First-principles data

At the HSE06 level, TiVMo₆ in No. 123 shows a density of states within about 0.4 eV of the Fermi level of 0.501 states/eV per atom.
According to EAM (force field), Mo₅Al₃ in No. 140 has an elastic constant C44 of 66.99 GPa, a Poisson's ratio (Hill average) of 0.325, a longitudinal speed of sound in a polycrystal of 6.387 km/s, a transverse speed of sound in a polycrystal of 3.253 km/s and an elastic Debye temperature of 431.3 K.
According to r2SCAN, a palladium atom occupying a niobium lattice site in L12 NbRh₃ (12.5% Pd) has a lattice constant a of 3.863 Å, a mean distance from the doped site to its 12 nearest neighbours of 2.740 Å and a change in volume per atom of -0.239 %.
According to PBEsol, an arsenic atom occupying an oxygen lattice site (site 1 of 4) in Sr₃Sn₂O₇ in No. 63 (1 in 28) has a net spin moment of the cell of 1 μB and a largest spin moment on one atom of 0.408 μB.
At the PBEsol level, the (11-20) surface of FeCu2Al4 in R-3m (10.2 Å film) shows a surface energy of 1.55 J/m2.
At the r2SCAN level, neutral indium on the arsenic site in InGa₂N₂As in No. 156 (24-atom cell) shows a density of states within about 0.4 eV of the Fermi level of 0.078 states/eV per atom.
According to PBEsol, a neutral arsenic self-interstitial in Mo₄As₃P in No. 6 (32-atom cell, from the pure elements) has a defect formation energy of 3.76 eV.
At the MS0 level, MgScNi₄ in No. 216 shows a density of states within about 0.4 eV of the Fermi level of 0.724 states/eV per atom.